r²SCAN run on Na6MgO4 (space group P63mc) finished: mean atomic volume = 13.1 A^3/atom
r²SCAN run on lithium aluminum tin selenide (LiAlSnSe4) (space group No. 82) finished: enthalpy of formation = -0.89 eV/atom
r2SCAN+rVV10 run on stibiotantalite (O4SbTa) finished: enthalpy of formation = -2.47 eV/atom
optB86b-vdW run on AsSiTa (space group No. 129) finished: magnetic moment per atom = 0.00 μB/atom
r2SCAN+rVV10, averaged at 300 K run on cadmium indium telluride (Cd7In2Te10) (space group No. 5) finished: ⟨mh*⟩ = 0.73 m0
GGA-PBEsol run on Au2TlPb2Sn intermetallic (space group No. 115) finished: mean atomic volume = 26.5 A^3/atom
r²SCAN run on cubic elpasolite F6LuNaRb2 finished: enthalpy of formation = -3.58 eV/atom
r²SCAN run on NaCo(CO3)2 (space group R-3) finished: mean atomic volume = 9.6 A^3/atom